First-principles data

RhPtCu2 (R3m), (11-20) surface, 6.6 Å film
functional: HSE12
calculated band gap: 0.00 eV

tetragonal Pd₅CuAs (P4/mmm), Si_As center, on 1 of 4 sublattice sites
functional: DFT-HSE06
density of states within about 0.4 eV of the Fermi level: 0.334 states/eV per atom

Zn6S3Se2Te (Cm), neutral Zn vacancy (next to 1 S, 1 Se and 2 Te), 36-atom cell, from the pure elements
functional: PET-MAD-S 1.6 (machine-learned potential)
formation energy: 2.35 eV

(10-10) hexagonal ZrPdSi surface (P-62m), film thickness 22.8 Å
functional: DFT-HSE06
remark: doubtful: it includes the strain energy of another functional's geometry
surface energy: 2.40 J/m2

MnAu2Ga (Pmmm), neutral Ga-on-Mn antisite, 32-atom cell
functional: DFT-r2SCAN
density of states within about 0.4 eV of the Fermi level: 0.362 states/eV per atom
spin polarisation near the Fermi level: -3.95 %
net spin moment of the cell: 4.012 μB
largest spin moment on one atom: 4.234 μB

orthorhombic ZrTa₂C₃ (Immm), V_C⁰ center (site 2 of 2), calculated in a cell of 30 atoms
functional: DFT-r2SCAN
density of states within about 0.4 eV of the Fermi level: 0.274 states/eV per atom

cubic silver arsenate (P-43n), Cu_As center, on 1 of 4 sublattice sites
functional: DFT-r2SCAN
remark: doubtful
substitution energy: 5.47 eV

(11-20) trigonal Rh₃NiGa₂ surface (P-3m1), film thickness 8.4 Å
functional: DFT-HSE06
remark: doubtful: it includes the strain energy of another functional's geometry
surface energy: 1.86 J/m2

WSeTe (C2/m), sheet, 2 layers
functional: HLE17
density of states within about 0.2 eV of the Fermi level: 0.267 states/eV per atom

tetragonal TiVNi₂Si₄ (I4/mmm)
functional: r2SCAN+rVV10
remark: doubtful: it includes the strain energy of another functional's geometry
formation energy: -0.41 eV/atom

tetragonal Ca₂Zn₃Ga₄Al (P-4m2), V_Zn⁰ center (8-fold site), calculated in a cell of 30 atoms
functional: HSEsol
density of states within about 0.4 eV of the Fermi level: 0.279 states/eV per atom

monoclinic Ta₃Mo₃C₄N₂ (P2)
functional: DFT-PBEsol
longitudinal speed of sound in a polycrystal: 7.426 km/s
transverse speed of sound in a polycrystal: 4.372 km/s
elastic Debye temperature: 658.4 K

Sr2CaAl9 (R-3m), Y substituting for Sr, 1 in 8
functional: TM
density of states within about 0.4 eV of the Fermi level: 0.418 states/eV per atom

Nb2C (P-3m1), Sr substituting for Nb, 1 in 18
functional: DFT-HSE06
density of states within about 0.4 eV of the Fermi level: 0.364 states/eV per atom

tetragonal CeOBiS₂ (P4/nmm)
functional: DFT-PBEsol
spin polarisation near the Fermi level: 84.38 %
largest spin moment on one atom: 0.659 μB

orthorhombic Y₇TaIr₆Au₂ (Imm2), large pair separation
functional: DFT-HSE06
density of states within about 0.4 eV of the Fermi level: 0.451 states/eV per atom